First-principles data

[r²SCAN] Sc4Ni2Ru (R-3m): interband imaginary permittivity ε″ at 3 eV = 12, interband imaginary permittivity ε″ at 5 eV = 9.3
[r²SCAN] HfTi2V (P4/mmm): interband imaginary permittivity ε″ at 0.5 eV = 64, interband imaginary permittivity ε″ at 0.75 eV = 49, interband imaginary permittivity ε″ at 1 eV = 31, interband imaginary permittivity ε″ at 1.25 eV = 22, interband imaginary permittivity ε″ at 1.5 eV = 21, interband imaginary permittivity ε″ at 2 eV = 16
[r²SCAN] La2Cu2Al (C2/c): interband imaginary permittivity ε″ at 3 eV = 7.8, interband imaginary permittivity ε″ at 5 eV = 6.5
[r2SCAN+rVV10] La3MgO (Imm2): interband imaginary permittivity ε″ at 0.5 eV = 51, interband imaginary permittivity ε″ at 0.75 eV = 34, interband imaginary permittivity ε″ at 1 eV = 36, interband imaginary permittivity ε″ at 1.25 eV = 30, interband imaginary permittivity ε″ at 1.5 eV = 22, interband imaginary permittivity ε″ at 2 eV = 16